HSE06 predicts that the neutral B vacancy (9-fold site) in W2TaB4 (Immm) (periodic cell with 35 atoms) has an average DOS within approximately ±0.4 eV of the Fermi level of 0.242 states/eV per atom.

r²SCAN+rVV10 gives the neutral Se vacancy (site 4 of 6) in MoZrPdSe6 (Cm) (periodic cell with 27 atoms) an average DOS within approximately ±0.4 eV of the Fermi level of 0.315 states/eV per atom.

SOGGA predicts that substitutional C on the N site (next to 4 Hf and 2 Zr) in TiZrHf2N4 (P4/mmm) (site fraction 1/16) has an average DOS within approximately ±0.4 eV of the Fermi level of 0.377 states/eV per atom.

PBEsol predicts that substitutional Mn on the Nb site in Cu4PdNb (F-43m) (site fraction 1/4) has an average DOS within approximately ±0.4 eV of the Fermi level of 0.513 states/eV per atom, a spin polarisation near the Fermi level of -0.33 %, a cell spin magnetic moment of 4.127 μB and a maximum site-projected spin moment of 4.006 μB.